With HSE06, we obtain for a (10-10) slab of FePt3 (P63/mmc) (9.5 Å thick film) (remark: doubtful: it includes the strain energy of another functional's geometry) a surface energy per unit area of 1.90 J/m^2.